Simulation summary

| Crystal | System | Functional | Remark | Tail tilt ⟨θ⟩ from the surface normal [°] |
|---|---|---|---|---|
| bare α-Al2O3(0001) | ordered monolayer of the sulfonic acid C8H18O3S (R-SO3H → RSO3* + H*, R = octyl, H* on a surface anion), 3.41 molecules per nm², 2 per cell | rev-vdW-DF2 | this kind of calculation missed its lab check; such tilts were far too large | 51 |
| clean Mo(110) | ordered monolayer of the thiol C6H6S (R-SH → RS* + ½ H2, R = phenyl), packing density 4.77 molecules/nm², 2 per supercell | rev-vdW-DF2 | this kind of calculation missed its lab check; such tilts were far too large | 11.5 |
| clean TiN(100) surface | ordered monolayer of the sulfonic acid C12H26O3S (R-SO3H → RSO3* + ½ H2, R = dodecyl), packing density 3.2 molecules/nm², 2 per supercell | rev-vdW-DF2 | this kind of calculation missed its lab check; such tilts were far too large | 53.5 |
| SiO2(101) (α-cristobalite, 4.9 single Si-OH/nm²) | ordered monolayer of the aminosilane C15H35NOSi (O-H* + R-SiMe2(NMe2) → O-SiMe2R* + HNMe2, R = 11-hydroxyundecyl), packing density 2.45 molecules/nm², 2 per supercell | rev-vdW-DF2 | this kind of calculation missed its lab check; such tilts were far too large | 62 |
| pristine m-HfO2(-111) | ordered monolayer of the thiol C8H18S (R-SH → RS* + H*, R = octyl, H* on a surface anion), packing density 4.58 molecules/nm², 2 per supercell | rev-vdW-DF2 | this kind of calculation missed its lab check; such tilts were far too large; protons moved, so the layer isn't quite the equation's product | 40.5 |
| clean Cu(111) | ordered monolayer of the thiol C8H18S (R-SH → RS* + ½ H2, R = octyl), packing density 5.21 molecules/nm², 2 per supercell | rev-vdW-DF2 | this kind of calculation missed its lab check; without the metal adatoms that real thiolates bind; such tilts were far too large | 29 |
| clean Cu2O(111) surface | ordered monolayer of the phosphonic acid C4H11O3P (R-PO(OH)2 → RPO3H* + H*, R = butyl, H* on a surface anion), packing density 4.84 molecules/nm², 3 per supercell | rev-vdW-DF2 | this kind of calculation missed its lab check; such tilts were far too large; a non-stoichiometric surface may be more stable; not every molecule is bonded to the surface; protons moved, so the layer isn't quite the equation's product; includes a rearrangement of the surface | 16.7 |
| Si(111), with one H on each top Si atom | ordered monolayer of the alkene C14H28 (Si-H* + R-CH=CH2 → Si-CH2CH2R*, R = dodecyl), 3.91 molecules per nm², 2 per cell | rev-vdW-DF2 | this kind of calculation missed its lab check; such tilts were far too large | 50 |
| pristine m-WO3(001) | ordered monolayer of the sulfonic acid C10H5F17O3S (R-SO3H → RSO3* + H*, R = 1H,1H,2H,2H-perfluorodecyl, H* on a surface anion), packing density 3.69 molecules/nm², 2 per supercell | rev-vdW-DF2 | this kind of calculation missed its lab check; such tilts were far too large; protons moved, so the layer isn't quite the equation's product | 17 |
| bare Ag(111) | ordered monolayer of the carboxylic acid C13H26O2 (R-COOH → RCOO* + ½ H2, R = dodecyl), 3.97 molecules per nm², 2 per cell | rev-vdW-DF2 | this kind of calculation missed its lab check; such tilts were far too large | 46 |
| clean W(110) | ordered monolayer of the amine C8H19N (R-NH2 → RNH2*, R = octyl), packing density 4.04 molecules/nm², 2 per supercell | rev-vdW-DF2 | this kind of calculation missed its lab check; such tilts were far too large | 47.5 |
| clean anatase TiO2(101) surface | ordered monolayer of the thiol C12H23F3S (R-SH → RS* + H*, R = 12,12,12-trifluorododecyl, H* on a surface anion), packing density 3.88 molecules/nm², 3 per supercell | rev-vdW-DF2 | this kind of calculation missed its lab check; such tilts were far too large; protons moved, so the layer isn't quite the equation's product | 45 |
| clean Ru(0001) | ordered monolayer of the carboxylic acid C11H5F17O2 (R-COOH → RCOO* + ½ H2, R = 1H,1H,2H,2H-perfluorodecyl), packing density 3.17 molecules/nm², 2 per supercell | rev-vdW-DF2 | this kind of calculation missed its lab check; such tilts were far too large | 40 |